We ran r2SCAN on a complex of interstitial hydrogen and antisite boron on the nitrogen sublattice in hexagonal boron nitride (at the measured lattice, charge -1, atom: B with 1 H at 1.21 Å and 3 B at 1.56 to 1.60 Å, part of the defect) and found that its Bader charge of B (ground state) is 1.08 e and its change in the Bader charge of B (from the perfect crystal) is -1.14 e.
We ran transition-state theory on RPBE//r2SCAN+rVV10 on the etch step H2O2(g) → H2O (near the surface, with no covalent bond to it) + O (on the site's own Ge and its neighbour Si), with the surface's Ge-Si (the named bond) parted (the first reaction of H2O2 near the Ge-Si dimer bond of (*Si)2(*SiH)GeH) on 2×1-reconstructed Si0.5Ge0.5(100) surface, one H per dimer atom (near the site: one Si atom starts bonded to H at 1.49, Ge at 2.38, Ge at 2.39, Ge at 2.44 Å, 1.22 nm² cell) (remark: r2SCAN+rVV10 missed its lab check on barriers; another bond may react more easily; one random arrangement of the alloy) and found that its log10 of the rate of crossing the barrier in s⁻¹ (from the gas at 1 Torr, per free site, 25 °C) is -10.5, its log10 of the rate of crossing the barrier in s⁻¹ (from the gas at 1 Torr, per free site, 250 °C) is -5.0 and its log10 of the rate of crossing the barrier in s⁻¹ (from the gas at 1 Torr, per free site, 600 °C) is -1.8.
When gallium vacancy near the heterointerface of pseudomorphic Al0.25Ga0.75N grown on GaN(0001) (depth 6.2 Å in GaN, interface 1 = Ga-polar (0001) GaN meeting Al0.25Ga0.75N, 4 N nearest neighbours) is calculated with HSE06 (remark: one site in one model; the defect moves or rebonds away from this site; this method missed its lab check), the transition level above valence band of GaN (+4/+3) is 0.09 eV, the transition level below conduction band of GaN (+4/+3) is 3.12 eV, the transition level above valence band of Al0.25Ga0.75N (+4/+3) is 0.36 eV, the transition level below conduction band of Al0.25Ga0.75N (+4/+3) is 3.35 eV, the transition level above valence band of GaN (+3/0) is 0.86 eV and the transition level below conduction band of GaN (+3/0) is 2.35 eV.
We ran r2SCAN on a complex of interstitial hydrogen and a tantalum-for-hafnium substitution in m-hafnium oxide (global-minimum configuration found for each charge state) (remark: the supercell may bias an open shell's anisotropy; not checked against measurements) and found that its slope of the formation energy with tensile biaxial strain in the (001) plane (charge -1, Fermi level at the valence band top) is -80 meV/% and its slope of the formation energy with tensile strain under uniaxial stress along [100] (charge -1, Fermi level at the valence band top) is -66 meV/%.
We ran r2SCAN on a Ga atom (bonded to 5 O; to 4 O without the defect; 2.52 Å from the defect) at interstitial H (charge -1; as a hydroxyl; nearest metals Ga at 2.3 Å, Ga at 2.5 Å, Ga at 2.5 Å, Zn at 3.0 Å and Zn at 3.5 Å) in amorphous GaZnO_x (Ga/Zn = 1/2) (remark: not checked against measurements; a learned potential made the glass; metals trap two of the electrons, and in HSE06 such forms are almost never as stable as charge +1; without the cell's charged background, about 0.2 eV higher per unit of positive charge; with the core hole its sign may differ) and found that its initial-state Ga 1s binding-energy shift (relative to its element's mean in the defect-free film) is 0.04 eV and its initial-state Ga 1s binding-energy shift (relative to the same atom without the defect) is -0.23 eV.
We ran r2SCAN on a complex of a vacant oxygen site and an yttrium-for-zirconium substitution in ordered Hf0.5Zr0.5O2 [No. 7] (O site, CN = 1 Hf + 2 Zr, ⟨d⟩ = 2.11 Å, M = 0 μB (q = -1) and 1 μB (q = -2), metastable geometry for q = -1) (remark: one charge is never the lowest (negative U); the pair isn't bound at some charges; from an extrapolated curve; such barriers missed their lab check, and real ones can be far lower) and found that its classical capture barrier from the configuration-coordinate curves (electron capture at charge -1) is 0.18 eV and its Marcus capture barrier (electron capture at charge -1) is 0.18 eV.
When an O atom (bonded to 4 In; 3.31 Å from the defect) at an O vacancy holding one H (charge +1; as H on metal; the missing O was bonded to 3 In; nearest metals In at 1.9 Å, In at 2.0 Å, In at 2.1 Å, In at 3.6 Å and In at 3.7 Å) in amorphous InZnO_x (In/Zn = 5/1) is calculated with r2SCAN (remark: such values missed their lab check; a learned potential made the glass), the quadrupole coupling C_Q of ¹⁷O is -2.59 MHz and the field-gradient asymmetry η is 0.54.
When a C atom (bonded to 3 H and Si; one of 2 alike) of intact adsorbed SiMe2Cl2 on p(2×2)-O/Ir(111) (0.25 ML, fcc hollow) (areal coverage of 0.98 per square nanometer) is calculated with RPBE ΔSCF on r2SCAN+rVV10 geometries (remark: not checked against measurements; at best metastable, as a reacted form is lower), the core-level C 1s binding-energy shift (relative to C bonded to 3 H and Si in gaseous SiMe2Cl2, after adding the adsorbate-free surface's work function) is -0.83 eV.
When niobium atoms randomly occupying tungsten lattice sites in tungsten (W) [No. 229] (concentration of 6.0 per 100 host sites) is calculated with PBEsol, the shortest distance from Nb to the nearest Nb is 2.74 Å, the shortest distance from Nb to the nearest W is 2.71 Å and the shortest distance from W to the nearest W is 2.68 Å.
We ran binary-encounter-Bethe (BEB) theory on G0W0 levels//ωB97X-D3(BJ) on gaseous NiO (name: nickel monoxide) (remark: not checked against measurements) and found that its electron-impact ionization rate coefficient (Maxwellian electrons, kT = 2 eV) is 2e-16 m³/s, its electron-impact ionization rate coefficient (Maxwellian electrons, kT = 3 eV) is 1.5e-15 m³/s, its electron-impact ionization rate coefficient (Maxwellian electrons, kT = 5 eV) is 8.4e-15 m³/s and its electron-impact ionization rate coefficient (Maxwellian electrons, kT = 10 eV) is 3.9e-14 m³/s.
When O* on Si-terminated Mo3Si(110) (weakest-bound of 7 O_ads per cell (10.3 nm⁻²), lowest-energy site, the rest coadsorbed) is calculated with rev-vdW-DF2, the vibrational frequency of O in the fixed host (lowest of three modes) is 309 cm⁻¹, the vibrational frequency of O in the fixed host (middle of three modes) is 423 cm⁻¹ and the vibrational frequency of O in the fixed host (highest of three modes) is 630 cm⁻¹.
When the reaction Si-O + HCl → Si-Cl + H-O of one molecule with one Si-O bond in non-crystalline SiO2 of normal mass density from a bond-switching simulation (single reaction site picked for a low TS: breaking bond 1.62 Å, first shell of attacked Si 4 O, first shell of leaving O 2 Si, angle at leaving atom 122°) is calculated with PBE0-D3(BJ) on r2SCAN+rVV10 geometries (remark: barely checked against measurements; the glass is a bond-switching model; probably about 0.2 eV too low, to judge by coupled cluster on molecules; the attacked bond doesn't fully break), the transition-state energy (relative to the free gas and the empty glass) is 0.54 eV and the activation barrier (from the molecule's lowest state beside the bond) is 0.62 eV.
When the gas-phase protolysis Nb((CH3)3CN)(N(CH3)2)3 + H2O2 → Nb((CH3)3CN)(N(CH3)2)2(OOH) + HN(CH3)2 is calculated with PW6B95-D3(BJ)//ωB97X-D3(BJ) (remark: the same calculation in ωB97M-V missed its lab check on activation energies; part of the path wasn't followed, so the barrier may be higher), the activation enthalpy at 298 K (from separated reactants, singlet path) is -29.5 kJ/mol.
When a complex of a niobium-for-zirconium substitution and a magnesium-for-zirconium substitution in monoclinic zirconia (charge -1, atom: Nb with 7 O at 1.85 to 2.34 Å, part of the defect) is calculated with r2SCAN ΔSCF (remark: such values missed their lab check, which had only other elements), the core-level Nb 3d binding-energy shift (relative to Nb on Zr's site at charge +1) is -0.47 eV, the initial-state part of the Nb 3d shift (relative to Nb on Zr's site at charge +1) is -0.53 eV and the final-state (screening) part of the Nb 3d shift (relative to Nb on Zr's site at charge +1) is 0.06 eV.
We ran RPBE on rescaled r2SCAN geometries on one carbon atom introduced into the amorphous Ta4N structure (not ZPE-corrected, mean across cells) (remark: not checked against measurements; a cell of the glass isn't fully settled; a most stable site has a host atom moved to another place, and a lower one may have been missed; the glass itself settled at a site, which makes this unsure; a learned potential made the glass) and found that its solution energy at the most stable site (per atom, from diamond) is -1.52 eV.
When an O atom (bonded to 3 Ga; 2.82 Å from the defect) at an O vacancy with one H 3.9 Å away (charge -1; as H on metal; the missing O was bonded to 2 Ga and 2 Zn; the metals nearest to the vacant site are Ga at 1.4 Å, Ga at 1.7 Å, Ga at 2.1 Å, Ga at 3.0 Å and Ga at 3.6 Å) in amorphous GaZnO_x (Ga/Zn = 5/1) is calculated with HSE06 on r2SCAN geometries (remark: such values missed their lab check; a learned potential made the glass; metals trap two of the electrons), the quadrupole coupling C_Q of ¹⁷O is 6.60 MHz.
When cleavage along a (0001) plane doped with Al at Ru sites in ruthenium (Ru) [No. 194] (Al areal density 15.79 nm⁻², i.e. 1 per 2D primitive cell, uncharged cell, interlayer spacing 2.13 Å at the cut) is calculated with r2SCAN (remark: not checked against measurements), the relaxed work of separation (both faces together) is 5.09 J/m².
When a carbon-for-oxygen substitution in A-lanthanum oxide (total magnetic moment 1 μB for q = +3 and 2 μB for q = +2, metastable configuration at q = +3) is calculated with DD-r2SCAN (remark: one charge is never the lowest (negative U); the host also self-traps holes; such values missed their lab check), the vertical emission energy if radiative (hole capture at charge +2) is 1.08 eV and the vertical photoionization energy (hole release from charge +3) is 3.56 eV.
We ran harmonic transition-state theory on RPBE//rev-vdW-DF2 on the reaction N2H4* → NH2NH* + H* on Mo(110) precovered with 2.3 (EtCp) per nm² (1.75 nm² cell) and found that its log10 of the forward rate constant in s⁻¹ (200 °C) is 5.4, its log10 of the forward rate constant in s⁻¹ (300 °C) is 6.7, its log10 of the forward rate constant in s⁻¹ (400 °C) is 7.7 and its log10 of the backward rate constant in s⁻¹ (300 °C, per site at unit coverages) is 0.8.
When a complex of a vacant oxygen site and a titanium-for-magnesium substitution in B1 magnesium oxide (charge +1, spin 1/2, about C2v symmetry, nucleus: O with 6 Mg at 2.07 to 2.11 Å, 4.67 Å from the atom with the most spin, mean of 2 alike) is calculated with PBEsol on HSE06 geometries, the isotropic ¹⁷O hyperfine coupling a is 2.35 MHz, the axial ¹⁷O hyperfine coupling b (A∥ = a + 2b) is 0.17 MHz, the quadrupole coupling eQVzz/h of ¹⁷O is -0.28 MHz and the net spin on the atom (in its Voronoi cell) is -0.002 electrons.
When interstitial B in luzonite Ga3AlAs4 [P-43m] (an ordered alloy, in the growth that favours it most, with chemical potentials relative to the elements of -0.09 eV for B) is calculated with r2SCAN with HSE06 band edges (remark: a lower state may be missing; not checked against measurements), the formation energy with Fermi level at valence band top (charge +3) is 3.63 eV, the formation energy with Fermi level at valence band top (charge +2) is 3.85 eV, the formation energy with Fermi level at valence band top (charge +1) is 3.23 eV, the formation energy with Fermi level at valence band top (charge 0) is 4.33 eV, the formation energy with Fermi level at valence band top (charge -1) is 5.50 eV and the formation energy with Fermi level at valence band top (charge -2) is 7.50 eV.
When a dangling bond on twofold Si-coordinated N with H added near the Si3N4/Si(001) interface (0.1 Å from interface 2 on the amorphous Si3N4 side) is calculated with HSE06 (remark: one site in one model; shallow levels aren't counted; a lower structure may be missing), the stable charge across the gap of Si is 0.00 e.
When the reactant complex of the gas-phase ligand exchange V(N(CH3)2)4 + AlCl3 → V(N(CH3)2)3Cl + Al(N(CH3)2)Cl2 (doublet) is calculated with ωB97X-D3(BJ), the entropy at 298 K and 1 bar relative to the separated reactants is -190.6 J/(mol K), the total Hirshfeld charge on the first reactant's atoms is 0.32 e and the net spin population on the first reactant's atoms is 0.99.
When polar orthorhombic (Pca21) HfO2 with Se on 3.12% of the anion sites (zero stress, Hf32O62Se2 supercell, homogeneous switching with the polar and spacer layers exchanging roles) is calculated with r2SCAN (remark: the same calculation in r2SCAN+rVV10 missed its lab check; real films switch at far lower fields), the intrinsic coercive field from the path's steepest slope (forward) is 16.4 MV/cm and the intrinsic coercive field from the path's steepest slope (backward) is 16.9 MV/cm.
We ran harmonic transition-state theory on r2SCAN+rVV10//rev-vdW-DF2 on SiF3N(CH3)2* decomposition to N(CH3)2* and SiF3* over the Si-terminated (210) facet of HfSi (lattice parameters ordered b < c < a) (remark: the same calculation in rev-vdW-DF2 missed its lab check on barriers; DFT didn't follow the whole path) and found that its log10 of the forward rate constant in s⁻¹ (200 °C) is 7.2, its log10 of the forward rate constant in s⁻¹ (300 °C) is 8.2, its log10 of the forward rate constant in s⁻¹ (400 °C) is 8.8, its log10 of the backward rate constant in s⁻¹ (300 °C, per site at unit coverages) is 5.8 and its log10 of the reaction probability per collision from the gas (300 °C) is -0.9.
We ran r2SCAN-D4/SMD//B3LYP-D4 on the aqueous-phase conversion of H3PO4 and ZrF3(OSi(OH)3) to ZrF3(OP(O)(OH)2) and Si(OH)4 (1 M undissociated species in pure water, implicit solvent only) (remark: checked against only a few measurements) and found that its Gibbs energy of reaction at 25 °C is -4.1 kJ/mol.
When a Ga atom (with a share of the trapped electrons; neighbours O at 1.86, 1.93 and 2.12 Å; nearest metal In at 2.74 Å; 1.73 Å from the defect) at an O vacancy holding one H (charge -1; as H on metal; the missing O was bonded to 1 In and 2 Ga; nearest metals Ga at 1.7 Å, Ga at 1.9 Å, In at 2.2 Å, In at 3.2 Å and Ga at 3.5 Å) in amorphous InGaO_x (In/Ga = 1/2) is calculated with r2SCAN (remark: not checked against measurements; a learned potential made the glass; the structure isn't a minimum in HSE06; metals trap two of the electrons, and in HSE06 such forms are almost never as stable as charge +1; without the cell's charged background, about 0.2 eV higher per unit of positive charge; with the core hole its sign may differ), the initial-state Ga 1s binding-energy shift (relative to its element's mean in the defect-free film) is 0.29 eV and the initial-state Ga 1s binding-energy shift (relative to the same atom without the defect) is 0.18 eV.
When the reaction SiH4 → SiH3* + H* (dissociative adsorption) on bare α-Al2O3(0001) (1.37 nm² cell) is calculated with rev-vdW-DF2//r2SCAN+rVV10 (remark: not checked against measurements), the adsorption energy before reaction (negative if bound) is -0.51 eV and the reaction energy (from the separated reactants to the product, at the best site found) is -1.02 eV.
When Co(PF3)3* dissociation into Co(PF3)2* and PF3* on Co(0001) is calculated with harmonic transition-state theory on rev-vdW-DF2 (remark: this method missed its lab check on barriers; a bond is so stretched that an adsorbate may be little more than its pieces; a ligand is bound by another atom than usual), the log10 of the forward rate constant in s⁻¹ (200 °C) is 8.6, the log10 of the forward rate constant in s⁻¹ (300 °C) is 9.3, the log10 of the forward rate constant in s⁻¹ (400 °C) is 9.7 and the log10 of the backward rate constant in s⁻¹ (300 °C, per site at unit coverages) is 7.7.
When (Mg, Ti)-codoped w-AlN with Mg on 16.7% and Ti on 16.7% of cation sites ((0001) film, +1% biaxial strain, one Al32Mg8Ti8N48 SQS, lowest-barrier unconstrained switching path found, 48 f.u.) is calculated with LDA (remark: not checked against measurements), the switching barrier is 64.3 meV per formula unit.
When a Zn atom (bonded to 4 O; 2.83 Å from the defect) at an O vacancy holding one H (charge +1; as H on metal; the missing O was bonded to 2 In and 1 Zn; nearest metals Zn at 2.0 Å, In at 2.1 Å, In at 2.5 Å, Zn at 2.8 Å and Zn at 3.2 Å) in amorphous InZnO_x (In/Zn = 1/5) is calculated with r2SCAN (remark: not checked against measurements; a learned potential made the glass; without the cell's charged background, about 0.2 eV higher per unit of positive charge; with the core hole its sign may differ), the initial-state Zn 1s binding-energy shift (relative to its element's mean in the defect-free film) is -0.04 eV and the initial-state Zn 1s binding-energy shift (relative to the same atom without the defect) is 0.09 eV.
When an O atom (bonded to 4 Zn; 3.38 Å from the defect) at an O vacancy holding one H (charge +1; as H on metal; the missing O was bonded to 5 Zn; nearest metals Zn at 2.1 Å, Zn at 2.1 Å, Zn at 2.4 Å, Zn at 2.4 Å and Zn at 2.8 Å) in amorphous Ga-Zn oxide (Ga:Zn = 1:5) is calculated with r2SCAN (remark: not checked against measurements; a learned potential made the glass; without the cell's charged background, about 0.2 eV higher per unit of positive charge; with the core hole its sign may differ), the initial-state O 1s binding-energy shift (relative to its element's mean in the defect-free film) is 0.45 eV and the initial-state O 1s binding-energy shift (relative to the same atom without the defect) is 0.10 eV.